Formula & Space group & Theory & Remark & Result \\
\hline
Ac₂Cu₂O₂SeS & Imma, No. 74 & HSE06 & - & average distance from Se to its 4 nearest neighbors 2.554 Å \\
HfSe₃ & P2₁/m, No. 11 & rVV10 & - & average distance from Se to its 4 nearest neighbors 2.780 Å \\
MgHg₂STeSe & P1, No. 1 & HSE06 & - & average distance from Se to its 4 nearest neighbors 2.641 Å \\
Mg₂Mn₂Te₃Se & Fmm2, No. 42 & PBEsol & not the ground state & average distance from Se to its 4 nearest neighbors 2.555 Å \\
Cu2GeSeS2 & Cc & r2SCAN & - & average distance from Se to its 4 nearest neighbors 2.393 Å; average distance from S to its 4 nearest neighbors 2.292 Å \\
Cd₄SeS₂Te & Cm, No. 8 & r2SCAN & - & average distance from Se to its 4 nearest neighbors 2.666 Å; average distance from S to its 4 nearest neighbors 2.580 Å \\
Ag2In2SSe3 & C2 & HSE06 & - & average distance from Se to its 4 nearest neighbors 2.641 Å \\
Mg₂Zn₄Se₅Te & Cm, No. 8 & r2SCAN & - & average distance from Se to its 4 nearest neighbors 2.511 Å \\
TiTeSe2 & Pm & r2SCAN+D3(BJ) & - & average distance from Se to its 4 nearest neighbors 2.715 Å; average distance from Te to its 4 nearest neighbors 2.822 Å \\
Sn₂SbTeSe₃ & C2, No. 5 & r2SCAN & - & average distance from Se to its 4 nearest neighbors 2.901 Å; average distance from Te to its 4 nearest neighbors 3.098 Å \\
AgHg₂GaSe₃S & Cm, No. 8 & r2SCAN & - & average distance from Se to its 4 nearest neighbors 2.611 Å; average distance from S to its 4 nearest neighbors 2.503 Å \\
Cu₂ZnSiTe₂Se₂ & P1, No. 1 & HSE06 & - & average distance from Se to its 4 nearest neighbors 2.428 Å \\